Computed values

| crystal | symmetry | case | theory | remark | result |
|---|---|---|---|---|---|
| Al₂LuLaO₆ | I4̄2m, No. 121 | +1% uniaxial strain along [110] | DFT-PBEsol | doubtful | hole conductivity effective mass (directional harmonic mean) 1.070 m₀ |
| AgHgAsS3 | Cc | -4.5% biaxial strain in the (001) plane, other dimensions held | DFT (r2SCAN) | - | hole conductivity effective mass (directional harmonic mean) 0.809 m₀; elastic strain energy 32.43 meV/atom; ⟨σ_∥⟩ (tension positive) -5.545 GPa |
| antifluorite sodium selenide | - | +1% biaxial strain in the (110) plane | DFT-PBEsol | doubtful | hole conductivity effective mass (directional harmonic mean) 0.789 m₀ |
| tungsten diselenide (WSe₂) | - | two-dimensional (2D) nanosheet | WC | - | hole conductivity effective mass (directional harmonic mean) 0.438 m₀ |
| ordered W₀.₅Mo₀.₅SSe | P6̄m2, No. 187 | -0.5% uniaxial strain along [1-100] | DFT (LDA) | - | hole conductivity effective mass (directional harmonic mean) 0.726 m₀; elastic strain energy 0.306 meV/atom; tension-positive uniaxial stress -1.093 GPa |
| Ge2Sc2SeTe4 | Cm | - | DFT-PBEsol | doubtful | hole conductivity effective mass (directional harmonic mean) 0.490 m₀ |
| ordered BaZr₀.₅Ti₀.₅O₃ | P4/mmm, No. 123 | - | DFT (r2SCAN) | doubtful | hole conductivity effective mass (directional harmonic mean) 1.192 m₀ |
| Ge3Si | R3m | - | DFT-PBEsol | - | hole conductivity effective mass (directional harmonic mean) 0.072 m₀ |
| cubic barium zirconate | Pm3̄m, No. 221 | +2.25% uniaxial strain along [001] | DFT-PBEsol | doubtful | hole conductivity effective mass (directional harmonic mean) 1.221 m₀ |
| AlInO₃ | C2/m, No. 12 | +3% uniaxial strain along [001] | WC | - | hole conductivity effective mass (directional harmonic mean) 3.362 m₀ |
| ordered In₀.₅Ga₁.₅O₃ | R3, No. 146 | on the lattice of Al3InO6 | mBJ | doubtful | hole conductivity effective mass (directional harmonic mean) 1.811 m₀ |
| ZnSn₂CaO₄ | P4mm, No. 99 | - | PBE+D3(BJ) | doubtful | hole conductivity effective mass (directional harmonic mean) 1.032 m₀ |